| crystal | case | functional | remark | out-of-plane polar cation-anion offset in cation plane 2 [Å] | out-of-plane polar cation-anion offset in cation plane 3 [Å] | out-of-plane polar cation-anion offset in cation plane 4 [Å] | out-of-plane polar cation-anion offset in cation plane 5 [Å] | out-of-plane polar cation-anion offset in cation plane 6 [Å] | out-of-plane polar cation-anion offset in cation plane 7 [Å] |
|---|---|---|---|---|---|---|---|---|---|
| a shorted capacitor of polar (Pca21) Hf0.5Zr0.5O2 (001) between Hf(0001) electrodes | 8 cation planes thick, ordered alloy, hcp Hf strained to fit the film, abrupt single-domain model, polarization counted from cubic fluorite, polarized from bottom to top, with one O moved from the film's outermost layer into the electrode at the bottom interface, one per 79 Å², neutral cell, planes counted from the interface that the polarization points away from | r2SCAN+rVV10 | not checked against measurements; the electrode is strained by up to 5.1% | 0.30 | 0.31 | 0.31 | 0.31 | 0.32 | 0.32 |
| short-circuited RuAl(110)/Hf₀.₅Zr₀.₅O₂(001)/RuAl(110) capacitor with a ferroelectric Pca2_1 film | 8 cation planes thick, ordered alloy, CsCl-type RuAl strained to fit the film, abrupt single-domain model, polarization counted from cubic fluorite, with 1/2 O removed for each outermost cation at its top interface, polarized away from the top interface, planes counted from the interface that the polarization points away from | r2SCAN+rVV10 | not checked against measurements | 0.29 | 0.30 | 0.30 | 0.31 | 0.31 | 0.32 |
| a shorted capacitor of polar (Pca21) Hf0.5Zr0.5O2 (001) between Nb(001) electrodes | 8 cation planes thick, ordered alloy, bcc Nb strained to fit the film, abrupt single-domain model, polarization counted from cubic fluorite, planes counted from the interface that the polarization points away from | r2SCAN+rVV10 | not checked against measurements | 0.26 | 0.27 | 0.27 | 0.28 | 0.28 | 0.28 |
| short-circuited VN(111)/Hf₀.₅Zr₀.₅O₂(001)/VN(111) capacitor with a polar Pca2_1 film and V-terminated electrodes | 8 cation planes thick, ordered alloy, rock-salt VN strained to fit the film, abrupt single-domain model, polarization counted from cubic fluorite, polarized from bottom to top, with one O moved from the film's outermost layer into the electrode at the bottom interface, one per 79 Å², neutral cell, planes counted from the interface that the polarization points away from | r2SCAN+rVV10 | not checked against measurements; an electrode reconstructed; the defect may be spread over several sites | 0.29 | 0.30 | 0.30 | 0.30 | 0.31 | 0.31 |
| a shorted capacitor of polar (Pca21) Hf0.5Zr0.5O2 (001) between W(110) electrodes | 8 cation planes thick, ordered alloy, bcc W strained to fit the film, abrupt single-domain model, polarization counted from cubic fluorite, with Ta in place of the metal of the electrode's first plane at its top interface, polarized away from the top interface, planes counted from the interface that the polarization points away from | r2SCAN+rVV10 | not checked against measurements | 0.30 | 0.31 | 0.32 | 0.32 | 0.32 | 0.32 |
| polar Pca2_1 Hf₀.₅Zr₀.₅O₂(001) slab between the (110) faces of two molybdenum electrodes shorted together | 8 cation planes thick, ordered alloy, bcc Mo strained to fit the film, abrupt single-domain model, polarization counted from cubic fluorite, with Nb in place of the metal of the electrode's first plane at its top interface, polarized toward the top interface, planes counted from the interface that the polarization points away from | r2SCAN+rVV10 | not checked against measurements | 0.26 | 0.27 | 0.27 | 0.28 | 0.28 | 0.28 |
| a shorted capacitor of polar (Pca21) HfO2 (001) between W(110) electrodes | 8 cation planes thick, bcc W strained to fit the film, abrupt single-domain model, polarization counted from cubic fluorite, with 1/2 O removed for each outermost cation at its top interface, polarized away from the top interface, planes counted from the interface that the polarization points away from | r2SCAN+rVV10 | not checked against measurements | 0.29 | 0.30 | 0.31 | 0.31 | 0.31 | 0.31 |
| polar o-phase (Pca21) HfO₂ (001) layer between two grounded Co-terminated CoSi₂ (001) contacts | 8 cation planes thick, fluorite-type CoSi2 strained to fit the film, abrupt single-domain model, polarization counted from cubic fluorite, polarized from bottom to top, with one O moved from the film's outermost layer into the electrode at the top interface, one per 52 Å², neutral cell, planes counted from the interface that the polarization points away from | r2SCAN+rVV10 | not checked against measurements; the electrode is strained by up to 5.6% | 0.34 | 0.34 | 0.34 | 0.35 | 0.36 | 0.38 |